DFT results

Compound	Space group	Method	Result
Ag$_{2}$GeTe$_{3}$	Cc, no. 9	r2SCAN+rVV10	elastic tensor component C$_{46}$ -4.6 GPa
Cs$_{3}$Pa$_{2}$UAs$_{6}$	C2/m, no. 12	r2SCAN+rVV10 shifted to the HSE06 gap	calculated excess of the optical onset over the energy gap 0.33 eV; direct absorption edge (α = 10 μm⁻¹) 1.95 eV; direct absorption coefficient at 589 nm 32 per μm; ideal solar cell efficiency for a 0.5 μm thick absorber with direct absorption only 23.9 %
SrCaCu$_{2}$As$_{2}$	P-3m1, no. 164	r2SCAN meta-GGA	ΔE$_{hull}$ 0.0 meV/atom; atomization energy per atom 3.85 eV per atom; D$_{calc}$ 5.33 g/cm^3
CaCuScTe$_{3}$	Cmcm, no. 63	r2SCAN+rVV10 shifted to the HSE06 gap	calculated excess of the optical onset over the energy gap 0.31 eV; direct absorption edge (α = 10 μm⁻¹) 2.09 eV; direct absorption coefficient at 589 nm 11 per μm; ideal solar cell efficiency for a 0.5 μm thick absorber with direct absorption only 20.3 %
LuCd2	P6/mmm	r2SCAN meta-GGA	reflectivity for light of wavelength 450 nm 48 %; reflectivity for light of wavelength 550 nm 50 %; reflectivity for light of wavelength 633 nm 61 %; reflectivity for light of wavelength 650 nm 62 %
K$_{2}$B$_{2}$Se$_{3}$O$_{10}$	Pnma, no. 62	r2SCAN meta-GGA	number of 2p electrons per oxygen atom in filled states 4.9; band center ε_2p − E$_{VBM}$ of occupied O states -2.70 eV
LaRh2Ga	Pmmn	r2SCAN meta-GGA	electronic density of states at the Fermi level N(E$_{F}$) 0.36 per eV per atom
YAu$_{4}$Zn	C2/m, no. 12	r2SCAN meta-GGA	interband part of Im ε(ω) at a photon energy of 0.5 eV 83; interband part of Im ε(ω) at a photon energy of 0.75 eV 66; interband part of Im ε(ω) at a photon energy of 1 eV 47; interband part of Im ε(ω) at a photon energy of 1.25 eV 36; interband part of Im ε(ω) at a photon energy of 1.5 eV 25; interband part of Im ε(ω) at a photon energy of 2 eV 12